{"compound": "O interstitial in amorphous In-Zn-O (In:Zn = 2:1)", "system": "at a site where it rests at charge 0 as a peroxide ion, with O bonded to Zn at 1.96 Å, In at 2.20 Å, In at 2.56 Å, and O bonded to Zn at 2.03 Å, In at 2.23 Å, Fermi level at the conduction band minimum, against ½O2", "method": "HISS", "remark": "a learned potential made the glass; not checked against measurements, and a related check on crystals missed; a single hole may be bound too weakly; one site in one model", "formation energy (charge -1) [eV]": -0.35}
{"compound": "gaseous SiMe(OEt)2", "system": "name: diethoxo(methyl)silicon", "method": "ωB97M-V//ωB97X-D3(BJ)", "change in the cation's energy on relaxing from the neutral's geometry [eV]": -1.55, "change in the anion's energy on relaxing from the neutral's geometry [eV]": -0.72}
{"compound": "amorphous In-Ga-Zn oxide (In:Ga:Zn = 3:2:1)", "system": "O atom (bonded to 2 In, 1 Ga and 1 Zn; 3.72 Å from the defect) at interstitial H (charge +1; as a hydroxyl; nearest metals In at 2.5 Å, In at 2.7 Å, In at 2.7 Å, In at 2.9 Å and Ga at 2.9 Å)", "method": "HSE06 on r2SCAN geometries", "remark": "such values missed their lab check; a learned potential made the glass", "quadrupole coupling C_Q of ¹⁷O [MHz]": -1.91}
{"compound": "decomposition of surface-bound RhCl(CO) to surface-bound Rh(CO) and chlorine adatom on Rh(111)", "method": "harmonic transition-state theory on r2SCAN+rVV10//rev-vdW-DF2", "remark": "the same calculation in rev-vdW-DF2 missed its lab check on barriers; the slab's lower magnetic state isn't used", "log10 of the forward rate constant in s⁻¹ (200 °C)": 8.0, "log10 of the forward rate constant in s⁻¹ (300 °C)": 8.8, "log10 of the forward rate constant in s⁻¹ (400 °C)": 9.4, "log10 of the backward rate constant in s⁻¹ (300 °C, per site at unit coverages)": 11.5}
{"compound": "reaction SeHI(g) → SeH(g) + I(g)", "method": "CCSD(T)//ωB97X-D3(BJ)", "remark": "not checked against measurements", "bond dissociation energy at 0 K [eV]": 1.66}
{"compound": "loss of one F atom from adsorbed MoF3 to the surface, forming MoF2* and F*, on Si-terminated Mo5Si3(110)", "method": "optB88-vdW//rev-vdW-DF2", "remark": "the same calculation in rev-vdW-DF2 missed its lab check", "activation barrier from the adsorbed reactant [eV]": 0.19}
{"compound": "substrate-free film of 10 cation layers cut parallel to (0001) from a wurtzite-type GaN crystal (P63mc)", "system": "OH⁻/H⁺ adsorbed on the positive/negative polar surface, 3 of each per 2×2 supercell of area 35 Å²", "method": "LDA on r2SCAN+rVV10 geometries", "remark": "not checked against measurements; sensitive to the arrangement of H", "vacuum level at the polarization's positive face minus that at its negative face [eV]": 3.01}
{"compound": "polar Pca2₁ phase of ZrO2 with 6.25 cat.% Ga and compensating vacancies on 1.56% of O sites", "system": "biaxially strained (-1%) (001) film, one Zr30Ga2O63 special quasi-random supercell, monodomain state, direction 1 the long axis and direction 3 the polar axis, with P measured from fluorite", "method": "r2SCAN+rVV10", "remark": "not checked against measurements", "piezoelectric constant e33 [C/m²]": -0.90, "piezoelectric constant e31 [C/m²]": -0.62, "piezoelectric constant e32 [C/m²]": -1.94, "piezoelectric constant e15 [C/m²]": -0.05, "piezoelectric constant e24 [C/m²]": 1.03}
{"compound": "bare NiSi(010), in the setting Pnma, whose b is the shortest axis", "system": "Si atom (bonded to 2 H and 2 Cl, and to Si of the surface) of intact adsorbed SiH2Cl2, coverage 0.89 per nm²", "method": "r2SCAN on r2SCAN+rVV10 geometries", "remark": "the thin slab distorts; the surface is metastable, as it has a lower form; at best metastable, as a reacted form is lower", "Bader charge of Si (ground state) [e]": 1.70, "Bader charge of Si (with the core hole, counting its charge) [e]": 0.69, "adsorbate's gain of Bader electrons with the core hole (which overstates the charge transfer)": 1.00}
{"compound": "h-BN", "space_group": "#194", "system": "point defect P_{i}", "method": "hybrid DFT (HSE06)", "remark": "a lower state may be missing; this method missed its lab check on levels", "zero phonon line (hole capture at charge -1) [eV]": 2.79, "relaxation energy (hole capture at charge -1) [eV]": 0.70, "mean phonon energy (hole capture at charge -1) [meV]": 101, "lower bound on the Huang Rhys factor (hole capture at charge -1)": 7.0, "classical barrier to nonradiative capture (hole capture at charge -1) [eV]": 1.55, "emission peak if radiative (hole capture at charge -1) [eV]": 2.09}
{"compound": "EtCp-covered Ru(0001) surface (1.3 ligands/nm²) with one H adatom added", "system": "in-plane cell area 1.59 nm²", "method": "rev-vdW-DF2", "net Bader charge on the adsorbate [e]": -0.27, "work function change on adsorption [eV]": -0.14, "highest harmonic wavenumber of the adsorbate [cm-1]": 1101}
{"compound": "RbAu4In6", "space_group": "#187", "system": "geometry optimized at the r²SCAN level", "method": "LAK", "mean Fermi velocity [×10⁵ m/s]": 9.49}
{"compound": "SiOₓ (amorphous, x = 1.75, cell formula Si40O70)", "system": "reaction Si-Si + HF → Si-F + H-Si of one molecule with one Si-Si bond, representative site, bond length 2.32 Å, first shell of attacked Si: 3 O + 1 Si, first shell of leaving Si: 2 O + 2 Si at 106°, 106°, 117° to the bond", "method": "r2SCAN+rVV10", "remark": "the glass is a bond-switching model", "calculated gap of the cell at Γ (before the molecule comes) [eV]": 5.02, "calculated gap of the cell at Γ (with the molecule beside it, before it reacts) [eV]": 5.09, "calculated gap of the cell at Γ (at the transition state) [eV]": 4.93, "calculated gap of the cell at Γ (in the product) [eV]": 5.55}
{"compound": "cubic BAs", "space_group": "F-43m", "system": "interstitial Zn, in the growth that favours it most, with chemical potentials relative to the elements of -0.67 eV for Zn", "method": "r2SCAN with HSE06 band edges", "remark": "a lower state may be missing; not checked against measurements", "formation energy with Fermi level at valence band top (charge +2) [eV]": 4.48, "formation energy with Fermi level at valence band top (charge +1) [eV]": 5.69, "formation energy with Fermi level at valence band top (charge 0) [eV]": 7.34, "formation energy with Fermi level in mid gap [eV]": 6.31}
{"compound": "water-induced splitting of the Si–N linkage of Si(NH2)2F-N(SiH3)2 (a molecular model of silicon nitride) in aqueous media", "system": "in neat water with 3 additional explicit waters, associative route", "method": "B3LYP-D4/C-PCM", "remark": "this method missed its lab check; probably overstates the barrier, as another protonated group would leave first; ωB97M-V's Si-N barriers are far below those from measured etch rates", "Gibbs energy rise at 25 °C (between the two points that set ωB97M-V's barrier) [kJ/mol]": 67.1}
{"compound": "SiHF2/Ir(111)", "method": "r2SCAN+rVV10//rev-vdW-DF2", "remark": "the same calculation in rev-vdW-DF2 missed its lab check", "formation energy (against HF(g), SiH4(g) and H2(g)) [eV]": -4.10}
{"compound": "Bi cluster with 3 atoms on Co(0001)", "system": "most stable isomer lying flat on the surface", "method": "RPBE", "shortest Bi-Bi distance within the cluster [Å]": 3.25, "shortest distance to a surface Co atom [Å]": 2.61, "net Bader charge on the cluster [e]": 0.34, "net Hirshfeld spin moment on the cluster [μB]": 0.3, "adhesion energy against the free cluster frozen in this shape (positive if bound) [eV]": 5.54}
{"compound": "gas-phase oxidative-addition pathway from RhCl(PF3)2 + SiH2Cl2 to Rh(SiH2Cl)Cl2(PF3)2", "method": "transition-state theory with Eckart tunneling on ωB97M-V//ωB97X-D3(BJ)", "remark": "this method missed its lab check on rates; overstated, as the saddle lies below the reactants; may be far slower at low pressure", "log10 of the rate constant in cm³ molecule⁻¹ s⁻¹ (100 °C, high-pressure limit)": -11.2, "log10 of the rate constant in cm³ molecule⁻¹ s⁻¹ (200 °C, high-pressure limit)": -12.2, "log10 of the rate constant in cm³ molecule⁻¹ s⁻¹ (300 °C, high-pressure limit)": -12.8, "log10 of the rate constant in cm³ molecule⁻¹ s⁻¹ (400 °C, high-pressure limit)": -13.2}
{"compound": "wurtzite BeO", "space_group": "P63mc", "system": "As on Be's site, with the pure elements as reservoirs", "method": "hybrid DFT (HSE06)", "remark": "not checked against measurements", "formation energy with Fermi level in mid gap [eV]": 10.14, "most stable charge with Fermi level in mid gap [e]": 1, "formation energy with Fermi level at valence band top (charge +3) [eV]": -0.52, "formation energy with Fermi level at valence band top (charge +1) [eV]": 5.36, "formation energy with Fermi level at valence band top (charge 0) [eV]": 10.57, "formation energy with Fermi level at valence band top (charge -1) [eV]": 16.49}
{"compound": "amorphous oxide with a metal composition of In:Ga:Zn = 4:2:3", "system": "O atom (bonded to 1 In, 1 Ga and 1 Zn at 1.88 to 2.11 Å), quenched sample no. 3, free of defects", "method": "LAK on r2SCAN geometries", "remark": "such values missed their lab check; a learned potential made the glass; the sign means little, as η is near 1", "quadrupole coupling C_Q of ¹⁷O [MHz]": 3.77}
{"compound": "3C-SiC", "space_group": "F-43m", "system": "Co on Si's site, in its lowest form at each charge", "method": "hybrid DFT (HSE06)", "remark": "not checked against measurements", "lowest principal value of the elastic dipole (positive if it expands the crystal) (charge 0) [eV]": -0.9, "middle principal value of the elastic dipole (positive if it expands the crystal) (charge 0) [eV]": -0.9, "highest principal value of the elastic dipole (positive if it expands the crystal) (charge 0) [eV]": 7.1}
{"compound": "amorphous In-Zn oxide (In:Zn = 1:1)", "system": "In atom (bonded to 5 O; 3.63 Å from the defect) at an O vacancy holding one H (charge -1; as H on metal; the missing O was bonded to 4 In; nearest metals In at 1.9 Å, In at 2.1 Å, In at 2.3 Å, In at 2.6 Å and Zn at 3.1 Å)", "method": "LAK on r2SCAN geometries", "remark": "such values missed their lab check, which had only other elements; a learned potential made the glass; it may ionize in a larger cell; metals trap two of the electrons, and in HSE06 such forms are almost never as stable as charge +1", "quadrupole coupling C_Q of ¹¹⁵In [MHz]": 187}
{"compound": "the gas-phase dissociation Ni(EtCp)2 → Ni(EtCp) + EtCp", "method": "r2SCAN-D4//ωB97X-D3(BJ)", "remark": "not checked against measurements", "bond dissociation energy at 0 K [eV]": 3.81}
{"compound": "[Zr(NO3)(OH)(H2O)5]2+ (solvent: water)", "system": "dodecahedral, singlet, ligand bound by 2 O; ligand, in any protonation state: nitrate", "method": "B3LYP-D4/C-PCM with no outer waters", "highest harmonic wavenumber [cm-1]": 3814}